First-principles data

Compound, Symmetry, Functional, Result
CuCr5Se8, "F-43m, #216", r²SCAN, mean force-constant self-term for Cu 71 N/m; mean force-constant self-term for Cr 145 N/m; mean force-constant self-term for Se 123 N/m
Ba2Ca2Sb2O, "I4/mmm, #139", r²SCAN+rVV10, mean force-constant self-term for Ba 65 N/m; mean force-constant self-term for Ca 82 N/m; mean force-constant self-term for Sb 77 N/m; mean force-constant self-term for O 69 N/m
MgAs2O6, "P-31m, #162", r²SCAN, mean force-constant self-term for Mg 114 N/m; mean force-constant self-term for As 629 N/m; mean force-constant self-term for O 297 N/m
CsC4O2N2H3S, "C2/m, #12", r²SCAN, mean force-constant self-term for Cs 26 N/m; mean force-constant self-term for C 796 N/m; mean force-constant self-term for O 399 N/m; mean force-constant self-term for N 793 N/m; mean force-constant self-term for H 232 N/m; mean force-constant self-term for S 198 N/m
monoclinic niobium ditelluride, "C2/m, #12", r²SCAN+rVV10, mean force-constant self-term for Nb 180 N/m; mean force-constant self-term for Te 129 N/m
Mg3B7O13F, R3c, r²SCAN, mean force-constant self-term for Mg 151 N/m; mean force-constant self-term for B 566 N/m; mean force-constant self-term for O 437 N/m; mean force-constant self-term for F 78 N/m
Ba2SrO3, "Immm, #71", r²SCAN, mean force-constant self-term for Ba 93 N/m; mean force-constant self-term for Sr 98 N/m; mean force-constant self-term for O 64 N/m
Mg3Ir3Si8, "F-43m, #216", r²SCAN, mean force-constant self-term for Mg 58 N/m; mean force-constant self-term for Ir 287 N/m; mean force-constant self-term for Si 167 N/m
HfS2, P21/m, r²SCAN, mean force-constant self-term for Hf 194 N/m; mean force-constant self-term for S 143 N/m
Sr2ScGaO5, "Ima2, #46", r²SCAN, mean force-constant self-term for Sr 118 N/m; mean force-constant self-term for Sc 272 N/m; mean force-constant self-term for Ga 359 N/m; mean force-constant self-term for O 177 N/m
BaV3O8, "P2_1/m, #11", r²SCAN+U, mean force-constant self-term for Ba 60 N/m; mean force-constant self-term for V 663 N/m; mean force-constant self-term for O 248 N/m
ramsdellite manganese dioxide, -, r²SCAN+U, mean force-constant self-term for Mn 454 N/m; mean force-constant self-term for O 261 N/m
Bi2Al4O9, Pbam, r²SCAN, mean force-constant self-term for Bi 258 N/m; mean force-constant self-term for Al 371 N/m; mean force-constant self-term for O 257 N/m
RhSbS, Pca21, r²SCAN, mean force-constant self-term for Rh 232 N/m; mean force-constant self-term for Sb 216 N/m; mean force-constant self-term for S 168 N/m
nitric acid monohydrate ((H3O)NO3), "Pna2_1, #33", r²SCAN+rVV10, mean force-constant self-term for N 961 N/m; mean force-constant self-term for H 202 N/m; mean force-constant self-term for O 459 N/m
KTlO, "C2/m, #12", r²SCAN+rVV10, mean force-constant self-term for K 45 N/m; mean force-constant self-term for Tl 101 N/m; mean force-constant self-term for O 85 N/m